DFT results

| Formula | Space group | Method | Average distance between Ag and its 12 nearest neighbours [angstrom] |
|---|---|---|---|
| NiPt3AgFe5 | Pmm2, #25 | GGA-PBEsol | 2.710 |
| MgAg2Zn6 | C2/m | GGA-PBEsol | 2.812 |